Formula, System, Method, Remark, Result
gaseous InMe(NH3), name: ammine(methyl)indium, binary-encounter-Bethe (BEB) theory on Hartree-Fock orbitals with an ωB97M-V threshold, not checked against measurements, peak total electron-impact ionization cross section 11.2 Å²; electron energy at the peak of the ionization cross section 68 eV
Si-terminated PtSi(011) slab with one Al atom substituted for Si in its uppermost atomic plane, b < a < c setting, RPBE on rescaled rev-vdW-DF2 geometries, the same calculation in rev-vdW-DF2 missed its lab check on pure metals, "substitution energy (Al taken from solid Al, Si returned to solid Si) -0.40 eV; segregation energy (from the like site 5.1 Å deep, negative if this site is favored) 0.40 eV"
amorphous HfO₂ film with TaN(001) top and bottom electrodes, "Ta atom (bonded to 5 N at 2.16 to 2.30 Å, 1 O at 2.20 Å and 2 Ta at 2.71 to 2.80 Å; in the electrode's outer plane) in a stack", DFT (r2SCAN), one small model of the interface, Bader charge of Ta (ground state) 1.86 e
surface reaction WH(ads) + H(ads) → W(ads) + H₂(ads) on W(110), -, RPBE//rev-vdW-DF2, this method puts whole depositions too far uphill, reaction energy (each species adsorbed separately) 0.74 eV